{"compound": "hexagonal Ho₂O₃", "method": "r2SCAN meta-GGA", "average Bader volume per Ho atom [Å3]": 13.0, "average Bader volume per O atom [Å3]": 13.3}
{"compound": "tetragonal Ti-Co-Rh compound Ti₂CoRh", "space_group": "#123", "method": "r2SCAN meta-GGA", "average Bader volume per Ti atom [Å3]": 9.8, "average Bader volume per Co atom [Å3]": 16.6, "average Bader volume per Rh atom [Å3]": 20.1}
{"compound": "monoclinic Rb₂Ag(SCN)₃", "space_group": "#14", "method": "r2SCAN meta-GGA", "average Bader volume per Rb atom [Å3]": 28.9, "average Bader volume per Ag atom [Å3]": 23.4, "average Bader volume per C atom [Å3]": 11.7, "average Bader volume per N atom [Å3]": 22.6, "average Bader volume per S atom [Å3]": 30.2}
{"compound": "hexagonal Sr-Hg-Cd compound SrHgCd", "space_group": "#187", "method": "r2SCAN meta-GGA", "average Bader volume per Sr atom [Å3]": 21.0, "average Bader volume per Hg atom [Å3]": 35.4, "average Bader volume per Cd atom [Å3]": 30.6}
{"compound": "CaY3Ag2", "space_group": "Pmc21", "method": "r2SCAN meta-GGA", "average Bader volume per Ca atom [Å3]": 16.4, "average Bader volume per Y atom [Å3]": 21.2, "average Bader volume per Ag atom [Å3]": 43.6}
{"compound": "FeSbTe", "space_group": "P21/c", "method": "r2SCAN meta-GGA", "average Bader volume per Fe atom [Å3]": 12.5, "average Bader volume per Sb atom [Å3]": 23.0, "average Bader volume per Te atom [Å3]": 25.9}
{"compound": "tetragonal Sn₂SbO₆", "space_group": "#136", "method": "r2SCAN meta-GGA", "average Bader volume per Sn atom [Å3]": 10.5, "average Bader volume per Sb atom [Å3]": 11.5, "average Bader volume per O atom [Å3]": 13.5}
{"compound": "tetragonal Rh-Pt-Zn compound RhPt₂Zn", "space_group": "#123", "method": "r2SCAN meta-GGA", "average Bader volume per Rh atom [Å3]": 14.5, "average Bader volume per Pt atom [Å3]": 16.6, "average Bader volume per Zn atom [Å3]": 9.8}
{"compound": "Sr2NiPt3Sb4", "space_group": "P-4m2", "method": "r2SCAN meta-GGA", "average Bader volume per Sr atom [Å3]": 19.1, "average Bader volume per Ni atom [Å3]": 16.8, "average Bader volume per Pt atom [Å3]": 26.0, "average Bader volume per Sb atom [Å3]": 23.9}
{"compound": "MgSe", "space_group": "Pmmn", "method": "r²SCAN+rVV10", "average Bader volume per Mg atom [Å3]": 6.8, "average Bader volume per Se atom [Å3]": 48.3}
{"compound": "trigonal cesium indium tin bromide (CsInSnBr₆)", "space_group": "#149", "method": "r²SCAN+rVV10", "average Bader volume per Cs atom [Å3]": 40.1, "average Bader volume per In atom [Å3]": 15.2, "average Bader volume per Sn atom [Å3]": 23.9, "average Bader volume per Br atom [Å3]": 41.2}
{"compound": "GaSnIrS2", "space_group": "Cm", "method": "r2SCAN meta-GGA", "average Bader volume per Ga atom [Å3]": 14.4, "average Bader volume per Sn atom [Å3]": 19.2, "average Bader volume per Ir atom [Å3]": 21.1, "average Bader volume per S atom [Å3]": 22.5}
{"compound": "Mn2SnV3(PO4)6", "space_group": "P1", "method": "r²SCAN+U", "average Bader volume per Mn atom [Å3]": 11.7, "average Bader volume per Sn atom [Å3]": 9.6, "average Bader volume per V atom [Å3]": 7.5, "average Bader volume per P atom [Å3]": 2.8, "average Bader volume per O atom [Å3]": 15.4}
{"compound": "monoclinic CaGeSi", "space_group": "#12", "method": "r2SCAN meta-GGA", "average Bader volume per Ca atom [Å3]": 14.8, "average Bader volume per Ge atom [Å3]": 28.2, "average Bader volume per Si atom [Å3]": 26.4}
{"compound": "orthorhombic scandium hafnium cobalt silicide (ScHf₂Co₄Si₄)", "space_group": "#71", "method": "r2SCAN meta-GGA", "average Bader volume per Sc atom [Å3]": 10.7, "average Bader volume per Hf atom [Å3]": 12.5, "average Bader volume per Co atom [Å3]": 13.2, "average Bader volume per Si atom [Å3]": 15.8}
{"compound": "cubic europium lead nitride (Eu₃PbN)", "space_group": "#221", "method": "r²SCAN+rVV10", "average Bader volume per Eu atom [Å3]": 20.9, "average Bader volume per Pb atom [Å3]": 47.4, "average Bader volume per N atom [Å3]": 15.9}